{"compound": "Ta2NbVN4", "space_group": "Cm", "system": "neutral vacancy on the Ta sublattice (site 1 of 2), calculated in a cell of 24 atoms", "method": "r2SCAN", "density of states within about 0.4 eV of the Fermi energy [states/eV per atom]": 0.224, "spin polarisation near the Fermi level [%]": 30.55, "total spin moment ms of the cell [μ_B]": 1.443, "maximum site-projected spin moment [μ_B]": 1.001}
{"compound": "Bi4AsTe4Cl", "space_group": "C2/m", "method": "PBE+D3(BJ)", "mean interlayer d-spacing [angstrom]": 9.781}
{"compound": "Mo2CSi", "space_group": "Pmn21", "system": "(100) surface, 6.0 Å film", "method": "PBEsol", "density of states within about 0.2 eV of the Fermi energy [states/eV per atom]": 0.530}
{"compound": "TiNbO4", "space_group": "I-4m2", "system": "(100) surface, 5.9 Å thin film", "method": "r2SCAN", "magnetic moment per atom [μ_B/atom]": 0.06}
{"compound": "MgCdSTe", "space_group": "Pmm2", "method": "r2SCAN+rVV10", "electron effective mass m* [m_0]": 0.20}
{"compound": "SnSi5", "space_group": "P2/m", "system": "neutral O interstitial, 24-atom cell", "method": "PBE", "total spin moment ms of the cell [μ_B]": 0.001, "maximum site-projected spin moment [μ_B]": 0.000}
{"compound": "3R-MoS2", "space_group": "R3m", "system": "sheet, 4 layers", "method": "revPBE", "remark": "doubtful", "electron affinity [eV]": 4.38, "measured": "MoS2 (P63/mmc): electron affinity 4 eV"}
{"compound": "MgSn5O6", "space_group": "Cm", "system": "sheet, 1 layer", "method": "PBE+D3(BJ)", "heat of formation [eV/atom]": -1.38}
{"compound": "Cr3Si-type Mo3Si", "system": "neutral N interstitial defect, supercell of 32 atoms, under silicon-rich conditions", "method": "LDA", "energy of formation [eV]": 1.71}
{"compound": "CdHgTe2", "space_group": "P-4m2", "system": "In atom occupying a Cd lattice site, x_In = 25%", "method": "r2SCAN", "length of lattice vector a [angstrom]": 4.678, "c [angstrom]": 6.618, "average nearest-neighbor distance at the 4-coordinate dopant site [angstrom]": 2.881, "ΔV_atom/V_atom [%]": 2.266}
{"compound": "La3Al11", "space_group": "C2/m", "system": "neutral vacancy on the Al sublattice (10-fold site), supercell of 28 atoms, under lanthanum-rich conditions", "method": "SevenNet-l3i5 (machine-learned potential)", "energy of formation [eV]": 0.29}
{"compound": "TiNbCN", "space_group": "P-1", "system": "neutral vacancy on the N sublattice (next to 2 Nb and 4 Ti), 32-atom supercell, referenced to the pure elements", "method": "r2SCAN+D3(BJ)-ATM", "remark": "doubtful: it includes the strain energy of another functional's geometry", "energy of formation [eV]": 2.51}